Within ωB97X-D3(BJ), the homogeneous gas-phase protolytic reaction between MoCl₂I₃ and HI producing MoClI₄ and HCl is found to have a distance between the Mo and Cl atoms of the reacting bond in the first reactant of 2.27 Å, a first-reactant Mayer bond order for the Mo–Cl bond that undergoes reaction of 1.13, a Hirshfeld stockholder charge of the first reactant's molybdenum atom of 0.47 e, a second reactant's reacting H–I bond length of 1.61 Å and a Mayer bond order of the reacting H-I bond in the second reactant of 0.99. Within ωB97X-D3(BJ), the reactant complex of the gas-phase protolysis MoCp2Cl2 + CH3OH → Mo(CH3O)Cp2Cl + HCl (singlet) is found to have a distance between the Mo and Cl atoms whose bond is broken in the reaction of 2.46 Å, a MBO of the Mo–Cl bond that breaks in the reaction of 0.83, a distance between the H and O atoms whose bond is broken in the reaction of 0.98 Å, a MBO of the H–O bond that breaks in the reaction of 0.91, a molybdenum–oxygen distance for the bond that the reaction forms of 3.80 Å and a bond order (Mayer) of the Mo–O bond formed on going from reactants to products of 0.00. the product complex of the gas-phase silylation MoCl4 + Si2Cl6 → Mo(SiCl3)Cl3 + SiCl4 (triplet) was studied in ωB97X-D3(BJ), where its distance between the Mo and Cl atoms whose bond is broken in the reaction equals 4.26 Å, its MBO of the Mo–Cl bond that breaks in the reaction equals 0.00, its scissile Si–Si bond distance equals 5.41 Å, its MBO(Si–Si), bond broken by the reaction equals 0.00, its molybdenum–silicon distance for the bond that the reaction forms equals 2.43 Å and its bond order (Mayer) of the Mo–Si bond formed on going from reactants to products equals 1.02. the MoOCl₂I₂ + HI → MoOClI₃ + HCl protolysis transition state in the gas phase (singlet path) was studied in ωB97X-D3(BJ), where its breaking Mo–Cl bond length equals 2.55 Å, its Mo-Cl Mayer bond order (breaking bond) equals 0.72, its breaking H–I bond length equals 1.70 Å, its H-I Mayer bond order (breaking bond) equals 0.73, its incipient Mo–I bond distance equals 2.98 Å and its Mayer's bond order for the nascent molybdenum-iodine bond equals 0.58. the product-side complex on the gas-phase ligand-exchange pathway from MoOCl₄ + Ga(CH₃)₃ to MoO(CH₃)Cl₃ + Ga(CH₃)₂Cl (singlet) was studied in ωB97X-D3(BJ), where its distance between the Mo and Cl atoms whose bond is broken in the reaction equals 2.67 Å, its MBO of the Mo–Cl bond that breaks in the reaction equals 0.52, its distance between the Ga and C atoms whose bond is broken in the reaction equals 3.77 Å, its MBO of the Ga–C bond that breaks in the reaction equals 0.00, its molybdenum–carbon distance for the bond that the reaction forms equals 2.12 Å and its bond order (Mayer) of the Mo–C bond formed on going from reactants to products equals 1.10. the reactant complex of the gas-phase ligand exchange MoCl5 + In(CH3)3 → Mo(CH3)Cl4 + In(CH3)2Cl (doublet) was studied in ωB97X-D3(BJ), where its distance between the Mo and Cl atoms whose bond is broken in the reaction equals 2.33 Å, its MBO of the Mo–Cl bond that breaks in the reaction equals 0.96, its distance between the In and C atoms whose bond is broken in the reaction equals 2.17 Å, its MBO of the In–C bond that breaks in the reaction equals 1.01, its molybdenum–carbon distance for the bond that the reaction forms equals 3.93 Å and its bond order (Mayer) of the Mo–C bond formed on going from reactants to products equals 0.00. the gas-phase ligand exchange MoO2(acac)2 + BCl3 → MoO2(acac)Cl + BCl2OC(CH3)(CHC(CH3)(O)) (acac: acetylacetonate) was studied in ωB97X-D3(BJ), where its r(Mo–Cl) for the bond formed in the first product equals 2.30 Å, its Mayer's bond order for the new molybdenum-chlorine bond in the first-listed product equals 0.99, its net atomic charge of Mo in the first product by Hirshfeld partitioning equals 0.92 e, its newly formed B–O bond distance in product 2 equals 1.50 Å, its B-O Mayer BO (bond formed, product 2) equals 1.82 and its Hirshfeld atomic charge of B in the second reaction product equals 0.14 e.